We ran r²SCAN+rVV10//rev-vdW-DF2 on the decomposition of *(CH3)2NNH2 to *N(CH3)2 and *NH2 on CO-modified Ir(111) (CO coverage 7.8 nm⁻²) (1.03 nm² cell) (remark: the same calculation in rev-vdW-DF2 missed its lab check on clean surfaces' barriers; the layer rearranges into a higher form than its reference, and a lower one may exist) and found that its forward barrier Ea,fwd, referenced to the adsorbed reactant is 0.84 eV and its transition-state destabilisation relative to the clean surface, both energies referenced to the gas (positive = less stable) is 1.18 eV.
When a surface Zn atom (bonded to 3 O, and to N of the adsorbate; 1.1 Å below the adsorbate-free surface's top heavy atom) beside the adsorbed product of the step O-H* + Sn(iPr)(NMe2)3 → O-Sn(iPr)(NMe2)2* + HNMe2 on hydroxylated wurtzite ZnO(0001) surface with 5.6 OH per nm² in bridge sites (coverage 0.92 per nm²) is calculated with r²SCAN ΔSCF on r²SCAN+rVV10 geometries (remark: its lab check passed, but had no case like this; the slab has an unscreened polarization field; the product may have lower forms), the relaxation contribution to the Zn 2p3/2 chemical shift with respect to the substrate peak is 0.06 eV.
When the homogeneous gas-phase protolytic reaction between NbF3I2 and HI producing NbF2I3 and HF is calculated with CCSD(T)//ωB97X-D3(BJ) (remark: the same calculation in ωB97M-V missed its lab check on transition metals' reaction enthalpies), the enthalpy of reaction at 298 K is 16.0 kJ mol⁻¹.
We ran r2SCAN on V on Si's site at the perfect screw dislocation in Si in Fd-3m (Burgers vector 1/2⟨110⟩, line along ⟨110⟩, core structure: glide set, reconstructed with a double period, one defect per 15.4 Å of line) (remark: this method missed its lab check) and found that its dislocation binding energy of the defect with charge -1, positive if attractive is 0.94 eV and its dislocation binding energy of the defect with charge 0, positive if attractive is 1.14 eV.
When C on O's site next to N on O's site in monoclinic ZrO2 in P21/c (charge +3, at a 3-fold site of O, C1 symmetry, local vibrational mode: the only one, mainly a stretch of N-C) is calculated with RPBE at r²SCAN's lattice (remark: its lab check passed, but had no case like this), the wave number within the harmonic approximation is 2017 1/cm.
When an O atom (bonded to 2 In and 2 Ga; 3.84 Å from the defect) at interstitial H (charge -1; as H on metal; nearest metals Ga at 1.7 Å, In at 2.0 Å, Ga at 2.6 Å, In at 3.6 Å and Ga at 3.7 Å) in amorphous In-Ga-O with In:Ga = 3:1 is calculated with r2SCAN (remark: not checked against measurements; a learned potential made the glass; usually not the lowest form at this charge; without the cell's charged background, about 0.2 eV higher per unit of positive charge; with the core hole its sign may differ), the O 1s binding energy shift without final-state effects, relative to the O average in the defect-free film is 0.27 eV and the change in the atom's initial-state O 1s binding energy on introducing the defect is -0.12 eV.
We ran LAK on r²SCAN geometries on a Zn atom (neighbours O at 1.91, 1.99 and 1.99 Å; H at 1.76 Å; nearest metal In at 2.93 Å; 1.76 Å from the defect) at an O vacancy with one H 3.3 Å away (charge 0; as H on metal; the missing O was bonded to 1 In, 1 Ga and 1 Zn; the metals nearest to the vacant site are In at 1.7 Å, Zn at 2.1 Å, In at 2.2 Å, Ga at 3.4 Å and In at 3.5 Å) in amorphous In-Ga-Zn oxide (In:Ga:Zn = 2:1:2) (remark: a learned potential made the glass; this form is never the stable one in HSE06) and found that its s-projected atomic spin population (PAW sphere) is -0.003 electrons, its p-orbital spin population in the atom's PAW sphere is -0.001 electrons and its nd↑ − nd↓ in the atom's PAW sphere is 0.010 electrons.
When Mg on Al's site next to Zr on Al's site in α-Al2O3 in R-3c (charge +1, spin 1/2, about C1 symmetry, nucleus: Al with 6 O at 1.85 to 1.95 Å, 3.28 Å from the atom with the most spin) is calculated with DD-PBE0 on HSE06 geometries, the spin-up minus spin-down electron count in the atom's Voronoi cell is -0.001 electrons.
We ran rev-vdW-DF2 on the reaction H2* + O* → OH* + H* on Si-terminated Mo3Si(110) precovered with 14.8 Si per nm² (1.35 nm² cell) (remark: this method missed its lab check on clean surfaces' barriers; the layer has a lower arrangement that the search missed; the barrier may be too high, as the path starts above the reactants' lowest state; the surface itself rearranges; a lower path, on which other bonds change too, may exist; it binds differently on the clean surface) and found that its transition-state destabilisation relative to the clean surface, both energies referenced to the gas (positive = less stable) is 0.83 eV.
We ran PW6B95-D3(BJ)//ωB97X-D3(BJ) on the prereaction complex for the ligand exchange SnHCl(g) + AlH3(g) → SnH2(g) + AlH2Cl(g) (singlet) (remark: not checked against measurements) and found that its enthalpy relative to the separated reactants at 298 K is -138.1 kJ mol⁻¹.
When the removal of one surface atom as GaF3(g) on GaN (10-10) surface, bare before adsorption, with 8.1 × 10¹⁴ F atoms/cm² adsorbed (0.99 nm² cell) is calculated with r²SCAN+rVV10 (remark: not checked against measurements; a rebuilt layer, which a real surface needn't reach; an upper bound), the ΔE_rem (minimum over sites found, any ligands supplied by the surface) is 5.57 eV.
We ran RPBE on rescaled rev-vdW-DF2 geometries on penetration of atomic nitrogen into the silicon-terminated (021) surface of ZrSi2 (axes c < a < b, 1.6 N atoms/nm², from its most stable site up to 2.58 Å deep to that 2.58 to 5.16 Å deep) (remark: not checked against measurements; a host atom moved far off its site; not the effective barrier, as the route passes a lower minimum that would trap the atom) and found that its transition-state energy relative to the initial state, excluding zero-point energy is 1.53 eV.